Crystal, Symmetry, Case, Functional, Remark, Result
Zn₇PdCa₂, P4̄m2, "V_{Zn}⁰ center (site 5 of 5), supercell of 30 atoms", r²SCAN, -, density of states N(E) averaged over approximately EF ± 0.4 eV 0.381 states/eV per atom
Sn₃La₅Cl, P6₃/mcm, "V_{Sn}⁰ center, supercell of 36 atoms", GGA-PBEsol, "doubtful: the average over energy may be far from the value at the Fermi level itself, and can even change the other way", density of states N(E) averaged over approximately EF ± 0.4 eV 0.908 states/eV per atom
FeHfBa₂O₆, Fm3̄m, "V_{Ba}⁰ center, supercell of 30 atoms", HSE, -, density of states N(E) averaged over approximately EF ± 0.4 eV 0.087 states/eV per atom; spin polarisation near the Fermi level 98.07 %; net spin magnetization integrated over the cell 10 μ_B; maximum atom-resolved spin moment 3.515 μ_B
Ga₃PdSr₂, P6̄m2, "Pdᵢ⁰ center, supercell of 24 atoms", LDA, -, density of states N(E) averaged over approximately EF ± 0.4 eV 0.549 states/eV per atom
Al₂PtMo₄Nb, Pm, -, r²SCAN+D3(BJ), -, density of states N(E) averaged over approximately EF ± 0.4 eV 0.603 states/eV per atom
In₃Rh₂Hf₃, P31m, "Sn_{In} center, 1/18 substitution", HSEsol, -, density of states N(E) averaged over approximately EF ± 0.4 eV 0.324 states/eV per atom
Ag₃Au₂La₄, P3̄m1, -, HSE, -, density of states N(E) averaged over approximately EF ± 0.4 eV 0.590 states/eV per atom
Rh₅Ge₂Si, Pbam, -, GGA-PBEsol, -, density of states N(E) averaged over approximately EF ± 0.4 eV 0.520 states/eV per atom
Ca3Ru4Ge4, I-43m, -, LDA, -, density of states N(E) averaged over approximately EF ± 0.4 eV 0.547 states/eV per atom
VNbTa₂N₄, Pmm2, "v_{Nb}⁰ center, supercell of 32 atoms", r²SCAN, -, density of states N(E) averaged over approximately EF ± 0.4 eV 0.241 states/eV per atom; spin polarisation near the Fermi level 21.95 %; net spin magnetization integrated over the cell 1.515 μ_B; maximum atom-resolved spin moment 0.430 μ_B
Cu6Zn5Ge, P2/m, "neutral Cu vacancy (next to 4 Cu, 1 Ge and 7 Zn), 24-atom cell", HSE, -, density of states N(E) averaged over approximately EF ± 0.4 eV 0.207 states/eV per atom
Ni₇Pt₂Ca₃, R3̄m, "Ni_{Pt}⁰ center, supercell of 36 atoms", HSE, -, density of states N(E) averaged over approximately EF ± 0.4 eV 0.243 states/eV per atom; spin polarisation near the Fermi level -8.61 %; maximum atom-resolved spin moment 1.004 μ_B
Pt₅SSe₉, P3m1, "Seᵢ⁰ center, supercell of 45 atoms", optB88-vdW, doubtful, density of states N(E) averaged over approximately EF ± 0.4 eV 0.232 states/eV per atom
Al₂FeZr₆, P6̄2m, "Fe_{Zr}⁰ center (13-fold site), supercell of 27 atoms", GGA-PBEsol, -, density of states N(E) averaged over approximately EF ± 0.4 eV 1.076 states/eV per atom; spin polarisation near the Fermi level -4.53 %; net spin magnetization integrated over the cell 2.51 μ_B; maximum atom-resolved spin moment 2.566 μ_B
FeMn₂B₂, P4/mbm, "S_{B} center, 25% S substitution", SCAN, -, density of states N(E) averaged over approximately EF ± 0.4 eV 0.419 states/eV per atom; spin polarisation near the Fermi level 9.54 %; net spin magnetization integrated over the cell 15.54 μ_B; maximum atom-resolved spin moment 3.118 μ_B
BiPb₂Pd₁₀Sb, I4/mmm, -, LDA, -, density of states N(E) averaged over approximately EF ± 0.4 eV 0.394 states/eV per atom
Ba₄Sb₃, I4̄3d, -, HSE, -, density of states N(E) averaged over approximately EF ± 0.4 eV 0.845 states/eV per atom
NbMoWSSe5, Cm, -, GFN1-xTB (tight binding), -, density of states N(E) averaged over approximately EF ± 0.4 eV 0.526 states/eV per atom; ΔE_mix vs. Cm NbMo₂SSe₅ and Cm NbW₂SSe₅ -11.03 meV per atom
AuPd₃V₄Ti₈, Cm, -, r²SCAN, -, density of states N(E) averaged over approximately EF ± 0.4 eV 0.963 states/eV per atom; ΔE_mix vs. Ama2 Ti₂VAu and Ama2 Ti₂VPd -1.032 meV per atom
In₆ZnBa, P4/mmm, "Hᵢ⁰ center, supercell of 32 atoms", r²SCAN, -, density of states N(E) averaged over approximately EF ± 0.4 eV 0.276 states/eV per atom
IrWO5, Pm, "N substituting for O (next to 1 Ir and 1 W), 1 in 20", HSE, -, density of states N(E) averaged over approximately EF ± 0.4 eV 0.195 states/eV per atom
Hf4FeNiAs2, Pm, -, BEEF-vdW, -, density of states N(E) averaged over approximately EF ± 0.4 eV 0.712 states/eV per atom
Ni₇PdGe₄, Pm, "Ir_{Ni} center (site 2 of 7), 1/14 substitution", GGA-PBEsol, -, density of states N(E) averaged over approximately EF ± 0.4 eV 0.457 states/eV per atom
Zn₈Ti₃Zr, P3m1, "V_{Ti}⁰ center (next to 1 Ti, 12 Zn and 3 Zr), supercell of 36 atoms", r²SCAN, -, density of states N(E) averaged over approximately EF ± 0.4 eV 0.471 states/eV per atom; spin polarisation near the Fermi level -3.90 %; net spin magnetization integrated over the cell 13.85 μ_B; maximum atom-resolved spin moment 1.373 μ_B